DFT results

Task: estimate the PET-MAD-S 1.6 (machine-learned potential) result for cubic Pd-Pt-Sn compound PdPt$_3$Sn$_8$ (Pm$\bar{3}$m).
Answer: G$_H$ 21.43 GPa, E$_{Hill}$ 58.96 GPa, ω$_{max}$(Γ) of the simulation cell 156.9 cm⁻¹, mixing energy relative to PtSn$_2$ and PdSn$_2$ in the Fm$\bar{3}$m structure 4.036 meV atom⁻¹, Poisson's ratio from the Hill-averaged bulk and shear moduli 0.376 and polycrystalline P-wave velocity 3.285 km/s